Calculated properties

| Formula | Space group | Method | Average distance from the Li site to its 6 nearest neighbors [Å] |
|---|---|---|---|
| Rb2Li2HfTe4 | C2/m | DFT-r2SCAN | 2.849 |